DFT results

Compound	Space group	Case	Method	Density of electronic states g(E) within roughly 0.2 eV on either side of the Fermi level [states/eV per atom]
Ta₂NbAl₂(1 0 1)	P4/mbm	12.4 Å thick film	LDA	0.544